Simulation summary

When a W substitutional on Ga in 3C-GaP (charge +1, 2 unpaired electrons) is calculated with DFT (PBEsol) (remark: from a small supercell, whose images affect the defect strongly), the onsite force constant Φii of the tungsten atom along any direction is 20.2 eV/Å².
We ran HSE06 on r²SCAN+rVV10 geometries on cubic zinc-blende GaN with 41.7% of the cations substituted by Sc (stress-free, one quasi-random Ga28Sc20N48 cell) (remark: not checked against measurements) and found that its highest occupied level relative to that of the wurtzite phase, aligned at the anions is -0.20 eV and its LUMO level relative to the wurtzite phase's LUMO, aligned at the anions is -0.27 eV.
We ran ωB97X-D3(BJ) on the transition state of the gas-phase reaction Ru(C2H5)Cp(CO)2 + SiH(OSiH3)3 → Ru(Si(OSiH3)3)Cp(CO)2 + C2H6 (singlet path; second reactant: a molecular model of a hydride; surface modeled: silica) and found that its bond-breaking Ru···C distance is 2.20 angstrom, its breaking-bond Ru-C MBO is 0.74, its bond-breaking H···Si distance is 2.19 angstrom, its breaking-bond H-Si MBO is 0.10, its Ru···Si separation in the nascent bond is 2.29 angstrom and its BO_Mayer(Ru–Si) of the forming bond is 1.03.
When an interstitial H atom in zinc-blende GaAs [No. 216] (charge -1) is calculated with DFT (r2SCAN), the d(H–Ga) to the closest Ga atom is 1.67 angstrom, the k_stretch(H–Ga) for the nearest Ga is 6.2 eV/Å², the hydrogen–gallium separation for the 2nd through 4th closest neighboring gallium atoms is 2.47 angstrom, the bond-stretching force constant between hydrogen and each of its 2nd to 4th closest gallium atoms is -0.6 eV/Å², the interatomic separation r(H-As) for the 3 As atoms closest to H is 2.89 angstrom and the k_stretch(H–As) for the 3 nearest As atoms is 1.3 eV/Å².
When CH3NH* → CH2NH* + H* on Ru(10-15) is calculated with harmonic transition-state theory on r²SCAN+rVV10//rev-vdW-DF2 (remark: the same calculation in rev-vdW-DF2 missed its lab check on barriers), the log10 of the rate constant of the forward reaction in s⁻¹ at 200 °C is 9.1, the log10 of the rate constant of the forward reaction in s⁻¹ at 300 °C is 9.8, the log10 of the rate constant of the forward reaction in s⁻¹ at 400 °C is 10.2 and the base-10 logarithm of the per-site reverse rate constant in s⁻¹ at 300 °C and unit coverages is 6.5.
When HfPtAl [P-62m] (r2SCAN structure) is calculated with PBEsol + Boltzmann transport with a constant relaxation time (remark: the same calculation in r2SCAN missed its lab check on Hall coefficients for a constant mean free path; so anisotropic that a polycrystal's value can lie far from the mean), the low-field ordinary Hall constant at 295 K for a field applied along the a direction (positive if hole-like) is 5.85 ×10⁻¹⁰ m³/C, the low-field ordinary RH (295 K, H ∥ c) is 11.3 ×10⁻¹⁰ m³/C and the directionally averaged low-field Hall coefficient R0 at T = 295 K is 7.68 ×10⁻¹⁰ m³/C.
When perovskite CaTiO3:La,Al (2 La_Ca + 2 Al_Ti per 8 f.u.) (one quasi-random cell, stress-free, space group P1, pseudocubic axes a ≤ b ≤ c) is calculated with DFT-LDA (remark: not checked against measurements; the perovskite cell's tilts and polarity may come from its cation order; includes local shifts around the defects), the average a-axis polar displacement of titanium atoms is 0.020 angstrom, the b component of the average Ti polar displacement is 0.007 angstrom and the average c-axis polar displacement of titanium atoms is 0.021 angstrom.
When a Cl atom (in Cl4Mo; bonded to Mo, and to Cu of the surface; one of 2 alike) of the adsorbed product of the step MoCl5 → MoCl4* + Cl* on clean Cu(111) (coverage 1.14 per nm²) is calculated with r²SCAN ΔSCF on r²SCAN+rVV10 geometries (remark: its lab check passed, but had no case like this; the product may have lower forms), the Cl 2p3/2 core-level binding energy (CLBE, Fermi-level reference, aligned to one measured peak) is 198.31 eV.
We ran r²SCAN+rVV10 on the etch step (*O)2SiF2 + HF(g) + NH3(g) → (*O)SiF3 + *OH + NH3(g) (HF breaking the Si-O back bond, with NH3 as the proton's relay) on a-SiO2 with 4.1 F atoms/nm² (at the Si that starts bonded to F at 1.56, F at 1.58, O at 1.60 and O at 1.61 Å, whose 1.61 Å bond breaks, 1.45 nm² cell) (remark: this method missed its lab check on barriers; a barrierless path may exist; a higher saddle may lie on the way; a lower adsorbed state, with the proton already passed, may exist; one patch of a glass that a learned potential made; one site of one small amorphous model; the saddle covers only a later part of the step; the surface is metastable, as it has a lower form) and found that its forward barrier from the adsorbed state is 0.30 eV and its overall activation barrier including desorption (largest uphill energy difference from any state to a later one) is 1.03 eV.
We ran r²SCAN+rVV10//rev-vdW-DF2 on the surface reaction Ti(cyclo[CCHCHCHCH])(ads) → Ti(ads) + cyclo[CCHCHCHCH](ads) on Al3Ti(110) (Al termination) (remark: the same calculation in rev-vdW-DF2 missed its lab check) and found that its ETS − EIS, with the adsorbed reactant as initial state is 2.10 eV.
We ran DFT (r2SCAN) on C [Fd-3m] (under a constant hydrostatic pressure of 4 GPa, in shear on (111) along [11-2], other stresses relaxed, stress and strain counted from the hydrostatic state) and found that its bond length d of the most stretched C–C pair at a shear strain of 0% is 1.536 angstrom, its bond length d of the most stretched C–C pair at a shear strain of 1.4% is 1.542 angstrom, its bond length d of the most stretched C–C pair at a shear strain of 3.5% is 1.550 angstrom, its bond length d of the most stretched C–C pair at a shear strain of 7% is 1.564 angstrom, its bond length d of the most stretched C–C pair at a shear strain of 10.5% is 1.578 angstrom and its bond length d of the most stretched C–C pair at a shear strain of 14% is 1.592 angstrom.
We ran HSE06-D3//r²SCAN+rVV10 on atomic N adsorbed on bare GaN(10-10) (coverage 1.01 per nm²) (remark: not checked against measurements; at best metastable, as a reacted form is lower in r2SCAN+rVV10; a bond of the surface opens) and found that its adsorption energy E_ads (negative = exothermic) is -2.25 eV and its adsorption energy referenced to half a gas-phase N2 molecule is 2.65 eV.